Computed values

a-SiO2 slab carrying 1.4 free OH per nm² of surface, etch step (*O)3SiF + HCl(g) → (*O)2SiClF + *OH (HCl breaking the Si-O back bond), cleavage of the 1.65 Å bond of the Si initially coordinated by F at 1.58 Å and O at 1.63, 1.63 and 1.65 Å, cell area 1.45 nm² by r²SCAN+rVV10 (remark: this method missed its lab check on barriers; one patch of a glass that a learned potential made; one site of one small amorphous model; other bonds change too; the surface is metastable, as it has a lower form) -> activation energy from the adsorbed state 1.36 eV, E(TS) − E(separated reactants) 0.89 eV, reverse barrier height 2.18 eV, largest energy rise from any state to a later one on the reaction profile (overall barrier) 1.36 eV
otherwise H-covered Si(001)-2×1, strained by +3.0% in its plane, reaction Cl* + H* → HCl(g) (recombinative desorption) at the two atoms of one dimer (Si-Cl and Si-H), 2.51 nm² cell by HSE06-D3(BJ)//r²SCAN+rVV10 with a CCSD(T) cluster correction (remark: r2SCAN+rVV10 missed its lab check on barriers; no saddle was found) -> activation energy 2.89 eV
stepped 4H-SiC(0001) surface with bilayer steps, H-terminated except at the reaction site, reaction CH3* + H* → CH2* + H2(g) (elimination from an adsorbed fragment; the group's H leaves with the other site's H, and its C atom bonds to that site) at an atom of a step's edge and a top atom bonded to it (C-CH3 and Si-H), 2.62 nm² simulation cell by RPBE//r²SCAN+rVV10 (remark: not checked against measurements) -> activation energy 3.37 eV, energy barrier of the reverse surface reaction, from adsorbed products 1.33 eV
unrelaxed (coherent) Si0.5Ge0.5(001)-(2×1) layer with the in-plane lattice of Si, −2.0% strain, Cl-terminated surface, reaction GeH4(g) + Cl* → H* + GeH3Cl(g) (exchange with a surface group; the two bonds swap partners) at a surface Si atom, 2.36 nm² simulation cell by HSE06-D3(BJ)//r²SCAN+rVV10 (remark: not checked against measurements; one random arrangement of the alloy) -> activation energy from the adsorbed state 1.48 eV, apparent activation energy (TS relative to the separated reactants) 1.31 eV, energy barrier of the reverse surface reaction, from adsorbed products 1.19 eV, E_a,overall incl. desorption (largest energy increase from any state to a later one) 1.48 eV
clean InP(110), etch step NF3(g) → F (on 1 In) + NF2 (on 1 P) (NF3 breaking its N-F bond), in-plane supercell area: 1.47 nm2 by ωB97M-V//r²SCAN+rVV10 (remark: not checked against measurements) -> activation energy from the adsorbed state 0.34 eV, energy of the transition state relative to the isolated reactants 0.07 eV, activation energy of the reverse reaction 2.28 eV, effective activation energy E_a,eff (largest uphill climb from any state to a later one) 0.34 eV
amorphous Si3N4 with 4.3 NH2 and 4.3 NH per nm², reaction NH2* + aniline → NHPh* + NH3 (surface group's replacement), computational cell spanning 1.16 nm^2 by RPBE//r²SCAN+rVV10 (remark: not checked against measurements; a lower path may exist; its edge-sharing tetrahedra may be unusually reactive; one patch of a glass that a learned potential made) -> activation energy from the adsorbed state 1.89 eV, ΔE‡ relative to separated reactants 1.99 eV, reverse energy barrier from the product state before desorption 1.94 eV, overall ΔE‡ including the desorption step (greatest rise from any state to any that follows it) 1.99 eV
bare TiN(100), reaction BuSH → SBu* + H* (by S-H scission, with the H going to the surface's N; BuSH = butanethiol), 1.16 nm² cell by r²SCAN+rVV10 (remark: this method missed its lab check on barriers) -> activation barrier from the adsorbed state 0.28 eV, apparent barrier (transition state vs. separated reactants) -0.78 eV
hydroxylated monoclinic ZrO2(-111) with 4.5 bridging OH nm⁻², reaction O-H* + HfCp(NMe2)3 → O-Hf(NMe2)3* + CpH (HfCp(NMe2)3 = (cyclopentadienyl)tris(dimethylamido)hafnium), 1.33 nm² periodic slab model by ωB97M-V//r²SCAN+rVV10 (remark: r2SCAN+rVV10 missed its lab check on barriers; a lower, reacted state exists; includes a rearrangement of the surface; other bonds change too) -> activation barrier from the adsorbed state 0.72 eV
a-Al2O3 with a surface OH coverage of 7.2 per nm², reaction OH* + pyrrole → NC4H4* + H2O, 1.11 nm² periodic slab model by r²SCAN+rVV10 (remark: this method missed its lab check on barriers; includes a surface proton's move; one patch of a glass that a learned potential made; other bonds change too; the slab has a lower form) -> activation barrier from the adsorbed state 1.00 eV
bare (010) surface of β-Ga2O3, ligand transfer O* + Hacac → O-H* + acac*, which hands acac to a top Ga atom (originally bonded to 3 O), in-plane supercell area: 1.37 nm2 by r²SCAN+rVV10 (remark: not checked against measurements; no saddle was found; the barrier from the intact adsorbed state is unknown; the surface is metastable, as it has a lower form) -> forward activation energy, relative to the initial state (IS) 0.00 eV
a-HfO2 surface, F surface density 6.7 nm⁻², ligand transfer F* + SnCl4 → Cl* + SnFCl3, which hands Cl to a top Hf atom (originally bonded to 5 F and 1 O), in-plane supercell area: 1.19 nm2 by RPBE//r²SCAN+rVV10 (remark: r2SCAN+rVV10 missed its lab check on barriers; a higher saddle may lie on the way; a lower path may exist; one patch of a glass that a learned potential made; the barrier may be largely the molecule's release from another site; the surface is metastable, as it has a lower form) -> activation energy from the adsorbed state 0.89 eV, energy of the transition state relative to the isolated reactants 1.15 eV, transition-state energy relative to the adsorbed products 0.34 eV, E_a,overall (largest rise from any state to a later one, incl. desorption) 1.15 eV
pristine anatase TiO2(101), reaction HfCl3* → HfCl2* + Cl* (further dissociation; following HfCl4 → HfCl3* + Cl*; the grafted Hf is bonded to three O of the surface), 1.16 nm² simulation cell by HSE06-D3(BJ)//r²SCAN+rVV10 (remark: not checked against measurements) -> activation energy 0.08 eV, activation energy of the reverse reaction 0.01 eV
glassy phosphosilicate network of composition Si32P4O74 with 0.125 P atoms per Si, reaction P-O + H2 → P-H + H-O of one molecule with one P-O bond, at the bond with the lowest TS energy found by r²SCAN+rVV10 (remark: barely checked against measurements; the glass is a bond-switching model; probably about 0.2 eV too low, to judge by coupled cluster on molecules; a higher saddle may lie on the way; the H passes by way of another atom) -> reaction barrier measured from the molecule's most stable state beside the bond 2.07 eV
amorphous Si2N2O (1.7 NH2/nm², 3.4 OH/nm², 3.4 NH/nm²), reaction Ru(tmm)(CO)3 → RuC7H6O3* (in which the surface's Si-N bond parts; Ru(tmm)(CO)3 = tricarbonyl(trimethylenemethane)ruthenium), 1.18 nm² periodic slab model by r²SCAN+rVV10 (remark: this method missed its lab check on barriers; its edge-sharing tetrahedra may be unusually reactive; one patch of a glass that a learned potential made; the slab has a lower form) -> activation barrier from the adsorbed state 2.19 eV, apparent barrier (transition state vs. separated reactants) 1.45 eV
bare Mo(110) surface, reaction Ta(NtBu)(NMe2)3 → Ta(NMe2)3* + NtBu* (Ta(NtBu)(NMe2)3 = (tert-butylimido)tris(dimethylamido)tantalum), 1.12 nm² periodic slab model by rev-vdW-DF2//r²SCAN+rVV10 (remark: r2SCAN+rVV10 missed its lab check on barriers; crowded by its periodic images) -> activation barrier from the adsorbed state 0.75 eV, apparent barrier (transition state vs. separated reactants) -2.88 eV
bare Co(0001) surface, reaction Ru(EtCp)(NC4H4) → C11H12NRu* + H* (by C-H scission; Ru(EtCp)(NC4H4) = (ethylcyclopentadienyl)(pyrrolyl)ruthenium), 0.84 nm² periodic slab model by RPBE//r²SCAN+rVV10 (remark: r2SCAN+rVV10 missed its lab check on barriers; a higher saddle may lie on the way; crowded by its periodic images; the adsorbed molecule has a nearly broken bond) -> activation barrier from the adsorbed state 1.42 eV
otherwise H-covered Ge(001)-2×1, reaction Cl* + H* → HCl(g) (recombinative desorption; both atoms leave one Ge atom) with both atoms from the first of two neighbouring top atoms that aren't dimerised (GeH-Cl and SnH-H), 2.56 nm² cell by rev-vdW-DF2//r²SCAN+rVV10 (remark: r2SCAN+rVV10 missed its lab check on barriers) -> activation energy 1.65 eV, energy barrier of the reverse surface reaction, from adsorbed products 0.87 eV
clean Si0.75Ge0.25(001)-(2×1) at the in-plane lattice constant of Si (−1.0% strain), reaction SiH2Cl2(g) → SiHCl2* + H* (dissociative adsorption; SiHCl2 goes to the Ge atom and H to the Si atom) at the two atoms of one dimer (bare Si and bare Ge), 2.36 nm² simulation cell by r²SCAN+rVV10 (remark: this method missed its lab check on barriers; one random arrangement of the alloy) -> activation energy from the adsorbed state 0.43 eV, apparent activation energy (TS relative to the separated reactants) -0.05 eV, activation energy of the reverse reaction 2.05 eV, maximum uphill energy along the reaction pathway, from any state to any later one 0.43 eV
bare Ru(0001) surface, reaction Ru(EtCp)2 → Ru(EtCp)* + EtCp* (Ru(EtCp)2 = bis(ethylcyclopentadienyl)ruthenium), 1.01 nm² periodic slab model by RPBE//r²SCAN+rVV10 (remark: r2SCAN+rVV10 missed its lab check on barriers; a higher saddle may lie on the way; a structure isn't fully relaxed; crowded by its periodic images; the adsorbed molecule has a nearly broken bond) -> activation barrier from the adsorbed state 0.77 eV